Calculated properties

When the (010) surface of SrVO2(PO4) (P21/c) is calculated with r2SCAN, the surface energy is 0.6 J/m². We ran DFT (r2SCAN) on NaCaMnO₄ (Cmcm) (start: r²SCAN) and found that its band gap of the r2SCAN starting point for G0W0 is 1.92 eV. We ran r2SCAN on Fe14CoGa (Cmmm) (wavelength: 633, thickness: 10) and found that its yellowness (b*) is 3, its chroma in the L*a*b* color space is 3, its flat-surface solar absorptance is 38 %, its luminous transmittance in daylight (10 nm film) is 26 %, its hyperbolic bandwidth is 0.00 eV and its polarised reflectance contrast ΔR at 633 nm is 1 points. When Sr₂Pd₃Sn₅ (Ibam) is calculated with r2SCAN, the ρ is 7.47 g/cm^3, the energy relative to competing phases is -10 meV/atom, the E_coh is 3.88 eV atom⁻¹ and the density of states at the Fermi level is 0.35 per eV per atom. We ran linear response in r2SCAN on Ho₃GeSe₂ (Immm) and found that its electron-phonon coupling constant λ is 0.25. When TaV2C (P4/nmm) is calculated with r2SCAN, the atomic volume is 13 Å³ per atom. We ran r2SCAN on BaPb₆Sn₂ (P4/mmm) and found that its formation energy from the elements is -0.2 eV atom⁻¹. We ran r2SCAN+rVV10 on the (011̄2) facet of huntite-type yttrium gallium borate (R32) and found that its surface energy is 1.7 J/m². When Cu₂Al₂Te₃S (C2) is calculated with r2SCAN, the maximum directional lattice thermal conductivity at 300 K from the Boltzmann transport equation with r2SCAN is 7.66 W/(m·K) and the κ_L(isotopically pure)/κ_L(natural) − 1 (r2SCAN, 300 K) is 1.42 %. We ran r2SCAN on RbY(TeO₃)₂ (Pnma) and found that its maximum directional lattice thermal conductivity at 300 K from the Boltzmann transport equation with r2SCAN is 1.88 W/(m·K). We ran r2SCAN on Mn₃CoB₄ (Pm) and found that its compression modulus is 260 GPa. We ran r2SCAN+U on sodium ozonide (Imm2) and found that its ρ is 2.28 g/cm^3 and its energy relative to competing phases is -13 meV/atom. We ran r2SCAN on ScSnO₂ (R3̄m) and found that its compression modulus is 128 GPa. When Y₆FeSb₂ (P6̄2m) is calculated with r2SCAN+rVV10, the magnetic moment per atom is 0.1 μB/atom. When Pd₅ZnS (P4/mmm) is calculated with r2SCAN, the atomic volume is 15 Å³ per atom. We ran Boltzmann equation in r2SCAN+U+rVV10 on CuVO₄ (Imma) and found that its coherence fraction κ_C/κ_L at 300 K (r2SCAN+U, BTE) is 8.30 %, its r2SCAN+U BTE phonon thermal conductivity κ_ph in the direction of poorest heat conduction at 300 K is 1.38 W/(m·K), its κ_L,max/κ_L,min at 300 K from the r²SCAN+U phonon BTE is 11.71, its average frequency-normalised phonon broadening at 300 K from r2SCAN+U Boltzmann transport calculations is 3.67 % and its r2SCAN+U+rVV10 mean lattice thermal conductivity κ_l at 300 K is 8.09 W/(m·K). We ran r2SCAN+rVV10 on the (121) surface of Hg2GeSiSb4 (I-4) and found that its surface energy is 0.5 J/m². We ran HSE06 on CuAu-ordered AISe and found that its calculated direct band gap is 0.73 eV, its ρ is 5.60 g/cm^3 and its energy relative to competing phases is 12 meV/atom. Experiment gives AgInSe2 (chalcopyrite, I-42d) a band gap of 1.24 eV (direct) and a density of 5.81 g/cm³ (X-ray). When Nb4CoGe (P4/mcc) is calculated with linear response in r2SCAN, the electron-phonon coupling constant λ is 0.63. When CaGaGe (P63/mmc) is calculated with r2SCAN, the bulk resistivity at room temperature is 108 micro-ohm cm. We ran an independent-particle absorption spectrum (r2SCAN, shifted to HSE06's gap) on γ-Ag2WO4 (Fd-3m) (gap: HSE06, wavelength: 589, thickness: 500) and found that its calculated blueshift of the optical absorption onset from the electronic band gap is 0.93 eV, its 589 nm refractive index is 2.08 and its optical anisotropy Δn (589 nm) is 0.000. We ran r2SCAN+rVV10, without spin-orbit coupling, averaged at 300 K on Ra₂PrInTe₅ (Cmc2₁) and found that its direction-averaged hole mass is 0.67 mₑ. We ran r2SCAN on Ni₂FeO₄ (Fd3̄m) and found that its ρ is 5.73 g/cm^3, its energy relative to competing phases is -10 meV/atom, its E_coh is 4.98 eV atom⁻¹ and its density of states at the Fermi level is 0.37 per eV per atom. We ran r2SCAN+rVV10 on bismuth(III) chloride (Pnma) (no spin) and found that its calculated band gap is 3.6 eV.